Computed values

With r²SCAN, we obtain for an isolated O impurity in CeSmN2 [R-3m, no. 166] a heat of solution of O on N's site of -6.53 eV, a heat of solution of O on N's site at saturation of 0.03 eV and a change of volume by one atom of O on N's site of -0.3 Å³.
With r²SCAN, we obtain for an isolated O impurity in Y5ZrN6 [P63/mmc, no. 194] a heat of solution of O on N's site of -7.36 eV, a heat of solution of O on N's site at saturation of -0.47 eV and a change of volume by one atom of O on N's site of -1.9 Å³.
Calculations on an isolated O impurity in Hf2TiN3 [I4/mmm, no. 139] with r²SCAN yield a heat of solution of O on N's site of -4.22 eV, a heat of solution of O on N's site at saturation of 1.03 eV and a change of volume by one atom of O on N's site of 0.7 Å³.
Calculations on an isolated O impurity in LiTiTa3N5 [C2, no. 5] with r²SCAN yield a heat of solution of O on N's site of -5.34 eV, a heat of solution of O on N's site at saturation of -0.27 eV and a change of volume by one atom of O on N's site of -0.9 Å³.
Calculations on an isolated O impurity in Y3HfN4 [R-3m, no. 166] with r²SCAN yield a heat of solution of O on N's site of -6.54 eV, a heat of solution of O on N's site at saturation of 0.04 eV and a change of volume by one atom of O on N's site of -2.0 Å³.
With r²SCAN, we obtain for a dilute O solute in Ti2W3N5 [C2/m] a heat of solution of O on N's site of -3.22 eV, a heat of solution of O on N's site at saturation of 0.30 eV and a change of volume by one atom of O on N's site of 0.2 Å³.
With r²SCAN, we obtain for an isolated O impurity in Al3W4N8 [P63/mmc, no. 194] a heat of solution of O on N's site of -1.97 eV, a heat of solution of O on N's site at saturation of 1.96 eV and a change of volume by one atom of O on N's site of 1.6 Å³.
Calculations on an isolated O impurity in Zr15N16 [P-6m2, no. 187] with r²SCAN yield a heat of solution of O on N's site of -3.15 eV, a heat of solution of O on N's site at saturation of 1.06 eV and a change of volume by one atom of O on N's site of 0.0 Å³.